Simulation summary

| Formula | Symmetry | Method | Net moment [μB per atom] |
|---|---|---|---|
| LaMg3N3 | P63/mmc | r2SCAN+rVV10 | 0.00 |
| Cd2Sb2O7 | P3121 | r2SCAN meta-GGA | 0.00 |